Simulation summary

Within DFT-PBEsol, Mg1 Ni1 Pt1 Zn1 [F-43m] is found to have a formation energy of -0.44 eV/atom.